[r²SCAN] a-InGaZnO (In:Ga:Zn = 3:1:2), O atom (bonded to 2 In, 1 Ga and 1 Zn; 3.43 Å from the defect) at an O vacancy (charge +2; the missing O was bonded to 4 In; nearest metals In at 2.3 Å, In at 2.4 Å, In at 2.5 Å, In at 2.6 Å and Ga at 3.5 Å) (remark: not checked against measurements; a learned potential made the glass; without the cell's charged background, about 0.2 eV higher per unit of positive charge; with the core hole its sign may differ): initial-state O 1s core-level binding energy shift relative to the O average in the defect-free film = 0.84 eV, initial-state O 1s core-level binding energy shift relative to the same atom in the defect-free structure = 0.18 eV
[r²SCAN] amorphous In-Ga-O with In:Ga = 2:1, O atom (bonded to 3 In; 3.23 Å from the defect) at two interstitial H from a split H2 (charge 0; as one H on metal and a hydroxyl; the metals nearest to either H are In at 1.7 Å, Ga at 2.5 Å, In at 2.7 Å, In at 2.8 Å and In at 3.0 Å) (remark: not checked against measurements; a learned potential made the glass; with the core hole its sign may differ): initial-state O 1s core-level binding energy shift relative to the O average in the defect-free film = -0.32 eV, initial-state O 1s core-level binding energy shift relative to the same atom in the defect-free structure = 0.14 eV
[r²SCAN] amorphous Ga-Zn oxide (Ga:Zn = 2:1), O atom (bonded to 2 Ga and 1 Zn; 3.00 Å from the defect) at an O vacancy (charge 0; the missing O was bonded to 2 Ga and 1 Zn; nearest metals Ga at 1.7 Å, Zn at 1.7 Å, Ga at 2.4 Å, Ga at 3.2 Å and Ga at 3.5 Å) (remark: not checked against measurements; a learned potential made the glass; with the core hole its sign may differ): initial-state O 1s core-level binding energy shift relative to the O average in the defect-free film = 0.03 eV, initial-state O 1s core-level binding energy shift relative to the same atom in the defect-free structure = 0.06 eV
[r²SCAN] amorphous Ga-Zn-O with Ga:Zn = 1:1, O atom (bonded to 3 Ga and 1 Zn; 3.32 Å from the defect) at an O vacancy (charge +2; the missing O was bonded to 2 Ga and 1 Zn; nearest metals Zn at 1.8 Å, Ga at 2.0 Å, Ga at 2.4 Å, Ga at 3.0 Å and Zn at 3.2 Å) (remark: not checked against measurements; a learned potential made the glass; without the cell's charged background, about 0.2 eV higher per unit of positive charge; with the core hole its sign may differ): initial-state O 1s core-level binding energy shift relative to the O average in the defect-free film = 0.84 eV, initial-state O 1s core-level binding energy shift relative to the same atom in the defect-free structure = -0.22 eV
[r²SCAN] a-InGaZnO (In:Ga:Zn = 5:1:6), O atom (bonded to 3 In and 1 Zn; 2.66 Å from the defect) at an O vacancy with one H 3.2 Å away (charge -1; as H on metal; the missing O was bonded to 1 In, 1 Ga and 1 Zn; the metals nearest to the vacant site are In at 1.7 Å, In at 2.0 Å, In at 2.3 Å, Zn at 2.3 Å and Zn at 3.7 Å) (remark: not checked against measurements; a learned potential made the glass; the structure isn't a minimum in HSE06; metals trap two of the electrons, and in HSE06 such forms are almost never as stable as charge +1; without the cell's charged background, about 0.2 eV higher per unit of positive charge; with the core hole its sign may differ): initial-state O 1s core-level binding energy shift relative to the O average in the defect-free film = 0.26 eV, initial-state O 1s core-level binding energy shift relative to the same atom in the defect-free structure = 0.18 eV
[r²SCAN] a-InGaZnO (In:Ga:Zn = 2:3:1), O atom (bonded to 1 In and 2 Ga; to 2 In and 2 Ga without the defect; 3.09 Å from the defect) at an O vacancy (charge 0; the missing O was bonded to 3 In; nearest metals In at 1.4 Å, In at 2.1 Å, In at 2.2 Å, Ga at 3.1 Å and Zn at 3.3 Å) (remark: not checked against measurements; a learned potential made the glass; with the core hole its sign may differ): initial-state O 1s core-level binding energy shift relative to the O average in the defect-free film = 0.49 eV, initial-state O 1s core-level binding energy shift relative to the same atom in the defect-free structure = -0.10 eV
[r²SCAN] amorphous In-Ga-O with In:Ga = 1:5, O atom (bonded to 3 Ga; 2.56 Å from the defect) at interstitial H (charge -1; as H on metal; nearest metals Ga at 1.5 Å, Ga at 3.0 Å, Ga at 3.0 Å, Ga at 3.2 Å and Ga at 3.3 Å) (remark: not checked against measurements; a learned potential made the glass; usually not the lowest form at this charge; without the cell's charged background, about 0.2 eV higher per unit of positive charge; with the core hole its sign may differ): initial-state O 1s core-level binding energy shift relative to the O average in the defect-free film = 0.45 eV, initial-state O 1s core-level binding energy shift relative to the same atom in the defect-free structure = -0.11 eV
[r²SCAN] amorphous Ga-Zn oxide (Ga:Zn = 5:1), O atom (neighbours Ga at 1.91 Å (which has 4 O), Zn at 2.03 Å (4 O), Ga at 2.13 Å (5 O), Ga at 2.21 Å (5 O); 3.1 Å from the defect) at an O vacancy (charge +2; the missing O was bonded to 2 Ga and 1 Zn; nearest metals Zn at 2.2 Å, Ga at 2.4 Å, Ga at 2.9 Å, Zn at 3.3 Å and Ga at 3.3 Å) (remark: not checked against measurements; a learned potential made the glass; includes a lasting rearrangement of the glass; without the cell's charged background, about 0.2 eV higher per unit of positive charge; with the core hole its sign may differ): initial-state O 1s core-level binding energy shift relative to the O average in the defect-free film = 0.23 eV, initial-state O 1s core-level binding energy shift relative to the same atom in the defect-free structure = 0.62 eV
[r²SCAN] amorphous In-Ga-O with In:Ga = 3:1, O atom (bonded to 2 In and 1 Ga; 2.15 Å from the defect) at an O vacancy holding one H (charge +1; as H on metal; the missing O was bonded to 2 In and 2 Ga; nearest metals Ga at 1.9 Å, In at 2.3 Å, Ga at 2.4 Å, In at 2.5 Å and Ga at 3.4 Å) (remark: not checked against measurements; a learned potential made the glass; the structure isn't a minimum in HSE06; includes a lasting rearrangement of the glass; without the cell's charged background, about 0.2 eV higher per unit of positive charge; with the core hole its sign may differ): initial-state O 1s core-level binding energy shift relative to the O average in the defect-free film = 0.18 eV, initial-state O 1s core-level binding energy shift relative to the same atom in the defect-free structure = 0.49 eV
[r²SCAN] a-InGaZnO (In:Ga:Zn = 3:2:1), O atom (bonded to 3 In; 3.34 Å from the defect) at interstitial H (charge +1; as a hydroxyl; nearest metals Ga at 2.5 Å, In at 2.7 Å, Zn at 2.8 Å, Ga at 3.1 Å and In at 3.1 Å) (remark: not checked against measurements; a learned potential made the glass; includes a lasting rearrangement of the glass; without the cell's charged background, about 0.2 eV higher per unit of positive charge; with the core hole its sign may differ): initial-state O 1s core-level binding energy shift relative to the O average in the defect-free film = 0.10 eV, initial-state O 1s core-level binding energy shift relative to the same atom in the defect-free structure = 0.13 eV
[r²SCAN] amorphous In-Ga-O with In:Ga = 1:2, O atom (neighbours Ga at 1.78 Å (which has 4 O), In at 2.14 Å (4 O), In at 2.16 Å (6 O); 2.72 Å from the defect) at an O vacancy holding one H (charge -1; as H on metal; the missing O was bonded to 3 Ga; nearest metals Ga at 1.6 Å, In at 2.2 Å, Ga at 2.3 Å, Ga at 2.9 Å and Ga at 3.4 Å) (remark: not checked against measurements; a learned potential made the glass; metals trap two of the electrons, and in HSE06 such forms are almost never as stable as charge +1; without the cell's charged background, about 0.2 eV higher per unit of positive charge; with the core hole its sign may differ): initial-state O 1s core-level binding energy shift relative to the O average in the defect-free film = -0.75 eV, initial-state O 1s core-level binding energy shift relative to the same atom in the defect-free structure = -0.71 eV
[r²SCAN] amorphous In-Zn-O with In:Zn = 1:3, O atom (bonded to 2 In and 2 Zn; to 1 In and 2 Zn without the defect; 3.82 Å from the defect) at an O vacancy holding one H (charge -1; as H on metal; the missing O was bonded to 3 In and 1 Zn; nearest metals Zn at 1.8 Å, In at 1.9 Å, Zn at 2.0 Å, In at 2.8 Å and In at 3.7 Å) (remark: not checked against measurements; a learned potential made the glass; it may ionize in a larger cell; metals trap two of the electrons, and in HSE06 such forms are almost never as stable as charge +1; includes a lasting rearrangement of the glass; without the cell's charged background, about 0.2 eV higher per unit of positive charge; with the core hole its sign may differ): initial-state O 1s core-level binding energy shift relative to the O average in the defect-free film = 0.26 eV, initial-state O 1s core-level binding energy shift relative to the same atom in the defect-free structure = 0.50 eV
[r²SCAN] amorphous In-Ga-Zn oxide (In:Ga:Zn = 1:4:1), interstitial H (charge -1) (remark: not checked against measurements; a learned potential made the glass; without the cell's charged background, about 0.2 eV higher per unit of positive charge; with the core hole its sign may differ; some sites include a lasting rearrangement of the glass; most sites probably have a lower form): average over 32 defect sites of the mean initial-state O 1s core-level binding-energy shift of O atoms within 4 Å of the defect, relative to the same atoms without the defect = -0.14 eV, initial-state O 1s ⟨E_B(with defect) − E_B(without defect)⟩ over the same O atoms within 4 Å of the defect (minimum of 32 sites) = -0.26 eV, initial-state O 1s core-level shift (CLS) in binding energy, averaged over O within a 4 Å radius of the defect versus the same atoms in the pristine host, highest among 32 defect sites = 0.03 eV
[r²SCAN] Ga2O3 in the amorphous phase, O atom (bonded to 3 Ga; 2.75 Å from the defect) at interstitial H (charge +1; as a hydroxyl; nearest metals Ga at 2.3 Å, Ga at 2.4 Å, Ga at 2.7 Å, Ga at 2.7 Å and Ga at 3.0 Å) (remark: not checked against measurements; a learned potential made the glass; without the cell's charged background, about 0.2 eV higher per unit of positive charge; with the core hole its sign may differ): initial-state O 1s core-level binding energy shift relative to the O average in the defect-free film = -0.01 eV, initial-state O 1s core-level binding energy shift relative to the same atom in the defect-free structure = 0.29 eV
[r²SCAN] amorphous In-Zn-O with In:Zn = 5:1, O atom (of a hydroxyl; neighbours Zn at 2.06 Å (which has 4 O), In at 2.21 Å (5 O), In at 2.46 Å (6 O); H at 0.972 Å; 0.97 Å from the defect) at an O vacancy holding two H (charge +2; as one H on metal and a hydroxyl; the missing O was bonded to 3 In; nearest metals In at 2.0 Å, In at 2.1 Å, In at 2.3 Å, Zn at 3.4 Å and In at 3.6 Å) (remark: not checked against measurements; a learned potential made the glass; without the cell's charged background, about 0.2 eV higher per unit of positive charge; with the core hole its sign may differ): initial-state O 1s core-level binding energy shift relative to the O average in the defect-free film = 1.10 eV, initial-state O 1s core-level binding energy shift relative to the same atom in the defect-free structure = 1.93 eV
[r²SCAN] amorphous Ga-Zn-O with Ga:Zn = 1:5, O atom (of a hydroxyl; neighbours Zn at 2.01 Å (which has 4 O), Zn at 2.05 Å (4 O), Zn at 2.16 Å (4 O); H at 1.002 Å; 1.0 Å from the defect) at interstitial H (charge +1; as a hydroxyl; nearest metals Zn at 2.3 Å, Zn at 2.3 Å, Zn at 2.4 Å, Zn at 2.6 Å and Zn at 2.9 Å) (remark: not checked against measurements; a learned potential made the glass; without the cell's charged background, about 0.2 eV higher per unit of positive charge; with the core hole its sign may differ): initial-state O 1s core-level binding energy shift relative to the O average in the defect-free film = 0.88 eV, initial-state O 1s core-level binding energy shift relative to the same atom in the defect-free structure = 1.01 eV